Calculated properties

[r²SCAN+rVV10] Ra2NpS4 (space group Pbam): hole mass along the a-axis = 3.0 mₑ, hole effective mass along c = 19 mₑ, hole effective mass along b = 21 mₑ
[r²SCAN+U] F₆Li₂Na₂Ni (space group P-31m): hole effective mass mh* in the (001) plane = 49 mₑ, hole effective mass along c = 48 mₑ
[r²SCAN+U+rVV10] NaLi2VBr6 (space group R3): hole effective mass mh* in the (001) plane = 3.3 mₑ, hole effective mass along c = 7.8 mₑ
[r²SCAN+U] Cr₃GeNa₃O₈ (space group R-3m): hole effective mass mh* in the (001) plane = 4.5 mₑ, hole effective mass along c = 10 mₑ
[r²SCAN+rVV10] Ga2SnTe4 (space group Cccm): hole effective mass along b = 0.42 mₑ, hole effective mass along c = 0.60 mₑ, hole mass along the a-axis = 0.88 mₑ
[r²SCAN] MgPt3O6 (space group Cmmm): hole effective mass along c = 0.27 mₑ, hole effective mass along b = 30 mₑ, hole mass along the a-axis = 43 mₑ
[r²SCAN+rVV10] La2H2ICl3 (space group P3m1): hole effective mass mh* in the (001) plane = 2.0 mₑ
[r²SCAN] CaAg2HfF8 (space group Pmmm): hole effective mass along b = 5.6 mₑ, hole mass along the a-axis = 36 mₑ